First-principles data

FeB-type YPt(010) in Pnma, #62, 4.5 Å film / DFT (PBE) / work function 3.45 eV
KMo2AgC2 in P-6m2, #187, neutral silver-site vacancy, 24-atom cell, from the pure elements / DFT (PBE) / defect formation energy 1.35 eV
V2NbTa2C5(010) in Immm, #71, 6.6 Å film / DFT (PBE) / mean distance to the nearest neighbour 2.105 Å / distance between the film's outermost nuclei 4.508 Å / shortest distance between two atoms 1.992 Å
CuAu-I ordered InGaAs2, cadmium substitutional on gallium, 1 in 8 / DFT (r2SCAN) / lattice constant a 4.173 Å / lattice constant c 5.932 Å / mean distance from the doped site to its 4 nearest neighbours 2.628 Å / change in volume per atom 1.195 %
Ti2MoSi6(001) in C222, #21, 6.5 Å film / DFT (r2SCAN) / surface energy 2.05 J/m2
PbCdPF in P4/nmm, #129, neutral cadmium-on-lead antisite defect, 32-atom cell, from the pure elements / r²SCAN+rVV10 / defect formation energy 0.70 eV
ZnO, (10-10) film, about 11 Å thick / HSE06@PBE / computed band gap 2.51 eV
Pb4CdTe5 in I4/m, (110) surface, 14.2 Å film / DFT (r2SCAN) / ionization energy 4.67 eV
B3 AlP(110), 7.7 Å film / DFT (PBEsol) / ionization energy 5.78 eV
AgNiCuAl(110) in P4mm, #99, 4.1 Å film / DFT (PBE) (remark: doubtful) / density of states within about 0.2 eV of the Fermi level 0.446 states/eV per atom
stishovite (SiO2) in P42/mnm, #136 / rVV10 (remark: doubtful: it includes the strain energy of another functional's geometry) / energy of formation -2.73 eV/atom; vs experiment: formation enthalpy -874.4 kJ/mol (stishovite, 298 K)
Mg3HgO4 in Cmmm, #65, neutral mercury-site vacancy, 32-atom cell / PBE+D3(BJ) / net spin moment of the cell 2 μB / largest spin moment on one atom 0.181 μB
Na3LiI4 in P-43m, Mg substituting for Li, 1 in 4 / DFT (PBEsol) / lattice constant a 6.924 Å / mean distance from the doped site to its 4 nearest neighbours 2.986 Å / change in volume per atom 2.131 %
GeSiO4 in P-421m, #113, neutral oxygen-site vacancy (next to 2 Ge and 1 Si), 24-atom cell / DFT (PBEsol) / mean outward shift of the defect site's first shell of neighbours -0.176 Å / largest shift of a host atom 0.608 Å
TiGeSi2N4O2 in P1, #1 / r²SCAN+rVV10 (remark: doubtful) / hole mass (harmonic mean over directions) 3.073 m_e
Li2Mo6P3Cl3 in Pm, sheet, 2 layers / PBE+D3(BJ) (remark: doubtful) / cleavage energy 0.43 J/m2
cubic SrF2 in Fm-3m, #225, sodium substitutional on strontium, 1 in 8 / DFT (PBEsol) / substitution energy 7.16 eV
VSnS4 in P2/m, sheet, 2 layers / PBE+D3(BJ) / density of states within about 0.2 eV of the Fermi level 0.372 states/eV per atom / spin polarisation near the Fermi level 69.20 % / largest spin moment on one atom 0.816 μB
rhombohedral perovskite CsGeBr3, silver substitutional on germanium, 1 in 7 / MACE-MPA-0 (machine-learned potential) / substitution energy 0.56 eV
Ge3Si5 in P1, #1, gallium substitutional on germanium (site 1 of 3), 1 in 12 / DFT (PBE) / substitution energy 0.50 eV
Zr3MoN4 in P-6m2, #187 / DFT (PBE) / volume 11.6 Å³/atom
hexagonal close-packed Rh(10-11), 6.2 Å film / DFT (PBE) / surface energy 2.12 J/m2
HfZrO4(010) in Pc, #7, 15.1 Å film / HSE06@PBE / ionization energy 8.24 eV
Al5P3As2(100) in Imm2, #44, 3.9 Å film / HSE06@PBE / ionization energy 6.35 eV